Within r2SCAN ΔSCF on r2SCAN+rVV10 geometries, a surface Ru atom (bonded to 9 Ru, and to 2 C of the adsorbate; 0.1 Å above the adsorbate-free surface's top heavy atom; one of 3 alike) beside intact adsorbed benzaldehyde on clean Ru(0001) (θ = 0.99 nm⁻²) (remark: its lab check passed, but had no case like this) is found to have a Ru 3d5/2 BE (vs. EF, one-point calibration to experiment) of 279.68 eV, a Ru 3d5/2 CLS relative to the substrate component of -0.32 eV, an initial-state Ru 3d5/2 chemical shift referenced to the substrate signal of -0.33 eV and a Ru 3d5/2 XPS shift due to final-state effects, measured from the substrate's own peak of 0.01 eV.